Within r2SCAN+DMFT at 600 K with a fixed double counting, intermetallic Fe3Al8 (#15) is found to have a resistivity's change with a tenth of the assumed scattering rate of 86 %.

Within r2SCAN+DMFT at 600 K with a fixed double counting, calcium thulium manganese silicide (CaTm3Mn4Si4) (#99) is found to have a resistivity's change with a tenth of the assumed scattering rate of 2 %, a paramagnet's power factor at 600 K by DMFT of 0.1 μW/(cm K²) and a paramagnet's electronic thermal conductivity at 600 K by DMFT of 5.7 W/(m K).

Within r2SCAN+DMFT at 600 K with a fixed double counting, samarium iron cobalt boride (SmFe2Co2B) (#35) is found to have a resistivity's change with a tenth of the assumed scattering rate of 3 %, a paramagnet's power factor at 600 K by DMFT of 0.0 μW/(cm K²) and a paramagnet's electronic thermal conductivity at 600 K by DMFT of 11.0 W/(m K).

Within r2SCAN+DMFT at 600 K with J = 0.3 eV and a fixed double counting, manganese antimonide (MnSb3) (#204) (j: 0.3, double counting: fixed, bands: r2scan, kelvin: 600) is found to have a resistivity's change with a tenth of the assumed scattering rate of 9 %, a paramagnet's power factor at 600 K by DMFT of 0.1 μW/(cm K²) and a paramagnet's electronic thermal conductivity at 600 K by DMFT of 2.8 W/(m K).